First-principles data

[rev-vdW-DF2] the reaction Zn(Me-amd)* → Zn* + Me-amd* on Ir(111), Me-amd: N,N'-dimethylacetamidinate (remark: this method missed its lab check; no saddle was found on the path): ΔE_max of the proposed path vs. adsorbed reactant = 0.00 eV
[HSE06 on r2SCAN geometries] amorphous InGaZnO4 of low density (5.24 g/cm³), O atom (bonded to 2 Ga and 1 Zn at 1.84 to 2.04 Å), defect-free, quenched sample 5 (remark: such values missed their lab check; a learned potential made the glass; the sign means little, as η is near 1): ¹⁷O quadrupole coupling constant (C_Q) = 5.70 MHz
[HSE06] w-GaN with 50% Sc on the cation sublattice, ordered as complete columns parallel to c, σ = 0, Ga₂₄Sc₂₄N₄₈ supercell, monodomain (remark: not checked against measurements): piezoelectric tensor element e33 = 2.19 C/m2, piezoelectric tensor element e31 = -0.55 C/m2, piezoelectric tensor element e15 = -0.19 C/m2, effective e31 of a clamped film = -2.05 C/m2
[r2SCAN] molybdenum nickel boride Mo₃NiB₃ (Cmcm), r²SCAN geometry, a < b < c setting: ρ₀λ product along a (constant mean free path approximation) = 15.4 ×10⁻¹⁶ Ω m², product of bulk resistivity and electron mean free path for current along b, with constant mean free path = 13.3 ×10⁻¹⁶ Ω m², ρ₀λ product along c (constant mean free path approximation) = 14.7 ×10⁻¹⁶ Ω m², product of bulk resistivity and electron mean free path ρ0λ (constant λ, conductivity averaged over directions) = 14.4 ×10⁻¹⁶ Ω m²
[PBE0-D3(BJ)//ωB97X-D3(BJ)] gaseous Zn(NHMe), name: (methylamido)zinc (remark: not checked against measurements): vertical IP = 7.69 eV, E(neutral) − E(anion) with both at the neutral equilibrium geometry = 1.03 eV, adiabatic electron affinity = 1.18 eV, E(neutral) − E(anion) at the anion's equilibrium geometry = 1.36 eV
[r2SCAN-D4//ωB97X-D3(BJ)] Nb(CH₃)₃Cl₂ + HCl → Nb(CH₃)₂Cl₃ + CH₄ (gas-phase protonolysis) (remark: the same calculation in ωB97M-V missed its lab check on activation energies): enthalpy of the singlet transition state relative to the separated reactants at 298 K = 18.5 kJ/mol
[r2SCAN] uncovered (1̄11) face of HfO₂ in the monoclinic phase, one impact of a neutral 25 eV Ar atom, incident along the normal, on a line that passes 0.80 Å from O 1.2 Å below the top and 1.59 Å from Hf 1.2 Å below the top, slab at 0 K, at the moment of the greatest force on the projectile (remark: not checked against measurements; one trajectory, not a mean): relative potential energy (reference: substrate at rest, projectile far from the surface) = 13.07 eV
[ωB97X-D3(BJ)] gaseous Rh(CH3)(PF3)2: molecular dipole moment = 2.17 D